With PBEsol, we obtain for tetragonal Sc₂Ni₉Ga (space group P4/mmm, no. 123) (under biaxial strain of +2.4% in the (001) plane, other dimensions fixed) an average nearest-neighbor distance of 2.553 Å, a shortest Ni–X distance (X in the first shell) of 2.485 Å and a distance from nickel to the furthest atom in its first coordination sphere of 2.635 Å.

With r²SCAN, we obtain for Sn5STe4 (space group R-3m) (on the lattice of Ge5STe4) an average nearest-neighbor distance of 2.908 Å and a mean Sn-site bond distance (CN = 6) of 2.931 Å.

With PBEsol, we obtain for monoclinic Mn₂Ru₂PtNi₃ (space group C2/m, no. 12) (in the Mn₂Fe₂PtNi₃ lattice) an average nearest-neighbor distance of 2.534 Å and a mean Ru-site bond distance (CN = 12) of 2.543 Å.

Calculations on trigonal Mo₂TiSe₃Te₃ (space group P3m1, no. 156) (in the Zr₂TiSe₃Te₃ lattice) with r2SCAN+rVV10 yield an average nearest-neighbor distance of 2.697 Å and a mean Mo-site bond distance (CN = 6) of 2.671 Å.

Calculations on orthorhombic TaCr₅ (space group Cmmm, no. 65) (in the VCr₅ lattice) with PBEsol yield an average nearest-neighbor distance of 2.382 Å and a mean Ta-site bond distance (CN = 8) of 2.495 Å.

With r²SCAN, we obtain for tetragonal Pd₁₂In₃Sn (space group P4/mmm, no. 123) (in the Ag₁₂In₃Sn lattice) an average nearest-neighbor distance of 2.953 Å and a mean Pd-site bond distance (CN = 12) of 2.968 Å.

Calculations on rhombohedral Sn₄STe₃ (space group R3m, no. 160) (in the Ge₄STe₃ lattice) with PBEsol yield an average nearest-neighbor distance of 2.828 Å and an average distance from the Sn site to its first coordination shell of 2.863 Å.

Calculations on lonsdaleite silicon ([112̄0]–[0001] shear strain: +2.25%) with HSE06 yield an average nearest-neighbor distance of 2.345 Å, a shortest Si–X distance (X in the first shell) of 2.345 Å and a distance from silicon to the furthest atom in its first coordination sphere of 2.369 Å.

Calculations on monoclinic K₃Ag₂AuAs₂ (space group C2/m, no. 12) (under biaxial strain of +2.4% in the (001) plane, other dimensions fixed) with r²SCAN yield an average nearest-neighbor distance of 2.906 Å, a shortest As–X distance (X in the first shell) of 2.517 Å and a distance from arsenic to the furthest atom in its first coordination sphere of 2.558 Å.

With r²SCAN, we obtain for orthorhombic HfZr₇ (space group Immm, no. 71) (under biaxial strain of +2.4% in the (100) plane, other dimensions fixed) an average nearest-neighbor distance of 3.023 Å, a shortest Zr–X distance (X in the first shell) of 2.989 Å and a distance from zirconium to the furthest atom in its first coordination sphere of 3.425 Å.

Calculations on trigonal ZrMo₂SiC₄ (space group P3m1, no. 156) (under biaxial strain of +1% in the (112̄0) plane, other dimensions fixed) with r²SCAN yield an average nearest-neighbor distance of 1.996 Å, a shortest Zr–X distance (X in the first shell) of 2.149 Å and a distance from zirconium to the furthest atom in its first coordination sphere of 2.385 Å.

Calculations on tetragonal Ti₂Co₂Pd₂GaAl (space group P4̄m2, no. 115) (in the Mn₂Co₂Pd₂GaAl lattice) with r²SCAN yield an average nearest-neighbor distance of 2.575 Å and a mean Ti-site bond distance (CN = 8) of 2.580 Å.